Simulation summary

compound	symmetry	case	method	remark	total magnetic moment per cell [Bohr magnetons]	maximum local spin moment [Bohr magnetons]
zinc-blende indium arsenide	F-43m, no. 216	Mg-on-In substitution, 25% Mg	WC	doubtful: a missing or small moment may come from starting with too little spin, or none	0.000	0.000
Ga5AlAs6	R3, no. 146	neutral As vacancy (site 4 of 4), 48-atom cell	DFT (PBE)	doubtful	0.191	0.012